crystal, case, functional, remark, high-frequency dielectric constant perpendicular to the c axis, "ε∞,∥"
yttrium-doped wurtzite AlN (25% of cation sites) with dopants only in alternate basal planes, "no external stress, supercell composition Al36Y12N48", PBEsol, the same calculation in r2SCAN+rVV10 missed its lab check, 5.60, 5.43
wurtzite GaN with Mg on 25% of the cation sites and Zr on 25% of the cation sites, "stress-free, one quasi-random Ga24Mg12Zr12N48 cell", LDA, the same calculation in r2SCAN+rVV10 missed its lab check, 6.30, 6.52
wurtzite-structure AlN containing 8.33 at.% zinc and 8.33 at.% titanium relative to total cations, "(0001)-oriented film at -1% biaxial strain, single Al40Zn4Ti4N48 special quasirandom structure", LDA, the same calculation in r2SCAN+rVV10 missed its lab check, 5.02, 5.51
La-doped wurtzite Al0.67Sc0.33N with La on 8.33% of cation sites, "(0001)-oriented film at -3% biaxial strain, single Al28Sc16La4N48 special quasirandom structure", PBEsol, the same calculation in r2SCAN+rVV10 missed its lab check, 6.01, 6.13
Lu-doped wurtzite GaN with Lu on 4.17% of cation sites, "zero pressure, one Ga46Lu2N48 SQS", PBEsol, the same calculation in r2SCAN+rVV10 missed its lab check, 5.93, 6.11
"wurtzite Al0.75Sc0.25N with substitutional Zn on 6.25% of cations, charge-compensated by N vacancies on 2.08% of the N sublattice", "zero pressure, one Al33Sc12Zn3N47 SQS", HSE06, the same calculation in r2SCAN+rVV10 missed its lab check, 4.67, 4.88
Gd-doped wurtzite AlN with Gd on 8.33% of cation sites, "(0001)-oriented film at +3% biaxial strain, single Al44Gd4N48 special quasirandom structure", r²SCAN+rVV10, this method missed its lab check, 4.60, 4.72
In-doped wurtzite AlN with In on 8.33% of cation sites, "(0001)-oriented film at +1% biaxial strain, single Al44In4N48 special quasirandom structure", PBEsol, the same calculation in r2SCAN+rVV10 missed its lab check, 4.79, 5.00
wurtzite-structure GaN containing 4.17 at.% zinc and 4.17 at.% titanium relative to total cations, "zero pressure, one Ga44Zn2Ti2N48 SQS", PBEsol, the same calculation in r2SCAN+rVV10 missed its lab check, 6.03, 6.28
wurtzite AlN with Zn on 25% of the cation sites and Zr on 25% of the cation sites, "stress-free, one quasi-random Al24Zn12Zr12N48 cell", r²SCAN+rVV10, this method missed its lab check, 5.73, 5.93
B-doped wurtzite GaN with B on 4.17% of cation sites, "(0001)-oriented film at -2% biaxial strain, single Ga46B2N48 special quasirandom structure", PBEsol, the same calculation in r2SCAN+rVV10 missed its lab check, 5.66, 6.04
"wz-AlN with Si and compensating vacancies on 18.8% and 6.25% of the cation lattice sites, respectively", "zero pressure, one Al36Si9N48 SQS", LDA, the same calculation in r2SCAN+rVV10 missed its lab check, 4.46, 4.66
B-doped wurtzite Al0.75Sc0.25N with B on 8.33% of cation sites, "(0001)-oriented film at -2% biaxial strain, single Al32Sc12B4N48 special quasirandom structure", PBEsol, the same calculation in r2SCAN+rVV10 missed its lab check, 5.34, 5.57
wurtzite-structure Al0.75Sc0.25N containing 4.17 at.% magnesium and 4.17 at.% zirconium relative to total cations, "zero pressure, one Al32Sc12Zr2Mg2N48 SQS", HSE06, the same calculation in r2SCAN+rVV10 missed its lab check, 4.73, 4.95
wurtzite Al0.75Sc0.25N with Y on 8.33% of the cation sites, "(0001) film at -3% biaxial strain, one quasi-random Al32Sc12Y4N48 cell", PBEsol, the same calculation in r2SCAN+rVV10 missed its lab check, 5.49, 5.67
wurtzite-structure ZnO containing 8.33 at.% lithium and 8.33 at.% scandium relative to total cations, "zero pressure, one Zn40Li4Sc4O48 SQS", r²SCAN+rVV10, this method missed its lab check, 4.10, 4.15
wurtzite Al0.75Sc0.25N with Ga on 16.7% of the cation sites, "(0001) film at -2% biaxial strain, one quasi-random Al28Sc12Ga8N48 cell", r²SCAN+rVV10, this method missed its lab check, 4.94, 5.16
wurtzite-structure GaN containing 12.5 at.% beryllium and 12.5 at.% hafnium relative to total cations, "zero pressure, one Ga36Be6Hf6N48 SQS", PBEsol, the same calculation in r2SCAN+rVV10 missed its lab check, 6.14, 6.41
Y-doped wurtzite AlN with Y on 50% of cation sites, "zero pressure, one Al24Y24N48 SQS", r2SCAN, the same calculation in r2SCAN+rVV10 missed its lab check, 5.45, 5.55
"wz-ZnO with Ti and compensating vacancies on 4.17% and 4.17% of the cation lattice sites, respectively", "zero pressure, one Zn44Ti2O48 SQS", LDA, the same calculation in r2SCAN+rVV10 missed its lab check, 4.76, 4.83
wurtzite-structure Al0.67Sc0.33N containing 2.08 at.% magnesium and 2.08 at.% titanium relative to total cations, "zero pressure, one Al30Sc16TiMgN48 SQS", PBEsol, the same calculation in r2SCAN+rVV10 missed its lab check, 5.49, 5.85
Y-doped wurtzite GaN with Y on 8.33% of cation sites, "(0001)-oriented film at +1% biaxial strain, single Ga44Y4N48 special quasirandom structure", LDA, the same calculation in r2SCAN+rVV10 missed its lab check, 5.98, 6.07
wurtzite ZnO with Mg on 41.7% of the cation sites, "stress-free, one quasi-random Zn28Mg20O48 cell", HSE06, the same calculation in r2SCAN+rVV10 missed its lab check, 3.25, 3.30
wurtzite AlN with In on 4.17% of the cation sites and Y on 4.17% of the cation sites, "stress-free, one quasi-random Al44In2Y2N48 cell", LDA, the same calculation in r2SCAN+rVV10 missed its lab check, 4.72, 4.91